Task: estimate the r²SCAN+SOC result for a (110)-oriented HfN5Y4 surface (I4/m, tetragonal) (21.3 Å thin film) (remark: doubtful: it includes the strain energy of another functional's geometry).
Answer: surface energy γ 1.85 J/m²

Q: What does r²SCAN give for a (11-20)-oriented Sn3SrTi surface (P63/mmc, hexagonal) (6.9 Å thin film)?
A: The surface energy γ is 0.98 J/m².

Task: estimate the r²SCAN+rVV10 result for a (10-10)-oriented La3NiSn surface (P63/mmc, hexagonal) (19.2 Å thin film).
Answer: surface energy γ 0.78 J/m²

Q: What does HSE06 give for a (110)-oriented Al5NiPd4 surface (P4/mmm, tetragonal) (8.5 Å thin film) (remark: doubtful: it includes the strain energy of another functional's geometry)?
A: The surface energy γ is 1.38 J/m².

Task: estimate the HISS result for the (100) surface of LaPdCuSn2 (P4/nmm) (9.0 Å film) (remark: doubtful: it includes the strain energy of another functional's geometry).
Answer: surface energy γ 1.13 J/m²

Q: What does PBEsol give for the (100) surface of Pd2Au3Sn2 (C2/m) (4.6 Å film)?
A: The surface energy γ is 1.18 J/m².

Task: estimate the PET-OMat-S (machine-learned potential) result for the (010) surface of Hf3Se4 (C2/m) (8.9 Å film).
Answer: surface energy γ 0.66 J/m²

Task: estimate the MACE-MPA-0 (machine-learned potential) result for a (111)-oriented Sn3U surface (Pm-3m, cubic) (7.9 Å thin film) (remark: not the ground state).
Answer: surface energy γ 0.71 J/m²

Q: What does HSE06 give for the (11-20) surface of NbMoRuC (P-6m2) (4.5 Å film) (remark: doubtful: it includes the strain energy of another functional's geometry)?
A: The surface energy γ is 2.79 J/m².

Q: What does BEEF-vdW give for the (010) surface of La3In2Ga2 (C2/m) (8.3 Å film) (remark: doubtful: it includes the strain energy of another functional's geometry)?
A: The surface energy γ is 0.91 J/m².

Task: estimate the PBEsol result for a (100)-oriented Hf2ScZn9 surface (C2/m, monoclinic) (4.2 Å thin film).
Answer: surface energy γ 1.60 J/m²

Q: What does SevenNet-0 (machine-learned potential) give for the (001) surface of Ir5Al6 (Immm) (6.3 Å film)?
A: The surface energy γ is 1.78 J/m².

Q: What does rev-vdW-DF2 give for a (11-20)-oriented Br2CsI surface (R-3m, rhombohedral) (16.1 Å thin film) (remark: doubtful: it includes the strain energy of another functional's geometry)?
A: The surface energy γ is 0.16 J/m².

Q: What does r²SCAN+SOC give for the (100) surface of LaCu2GaSn (P4/nmm) (4.4 Å film) (remark: doubtful: the cells may differ in a second way, such as a distortion that only some of them made, so their differences needn't come from the stated change)?
A: The surface energy γ is 1.18 J/m².

Task: estimate the r²SCAN result for the (010) surface of TiVO4 (P21/m) (5.5 Å film).
Answer: surface energy γ 0.34 J/m²

Task: estimate the vdW-DF-C09 result for a (001)-oriented MnPd4 surface (I4/m, tetragonal) (7.8 Å thin film) (remark: not the ground state; doubtful: it includes the strain energy of another functional's geometry).
Answer: surface energy γ 2.13 J/m²

Q: What does PBEsol give for a (10-10)-oriented AgF2Rb surface (R-3m, rhombohedral) (4.7 Å thin film)?
A: The surface energy γ is 0.27 J/m².

Task: estimate the PBEsol result for a (101)-oriented AgSc4Zr surface (P4/mmm, tetragonal) (9.3 Å thin film).
Answer: surface energy γ 1.50 J/m²

Task: estimate the WC result for the (001) surface of Mn4CuS8 (F-43m) (13.8 Å film) (remark: not the ground state; doubtful: it includes the strain energy of another functional's geometry).
Answer: surface energy γ 0.51 J/m²

Q: What does vdW-DF-C09 give for the (010) surface of Pb3SSe2 (P21/m) (8.5 Å film)?
A: The surface energy γ is 0.57 J/m².

Q: What does HSE06 give for a (10-10)-oriented AgAu3Pd3 surface (P63/m, hexagonal) (12.9 Å thin film) (remark: doubtful: it includes the strain energy of another functional's geometry)?
A: The surface energy γ is 1.18 J/m².

Q: What does r²SCAN give for a (10-11)-oriented BaCa2P2 surface (P-3m1, trigonal) (10.8 Å thin film)?
A: The surface energy γ is 0.51 J/m².

Task: estimate the PET-OMAD-S (machine-learned potential) result for a (11-20)-oriented AuBaPd2 surface (R-3m, rhombohedral) (6.9 Å thin film).
Answer: surface energy γ 0.95 J/m²

Q: What does r²SCAN give for a (100)-oriented orthorhombic AgInSe2 surface (11.0 Å thin film)?
A: The surface energy γ is 0.33 J/m².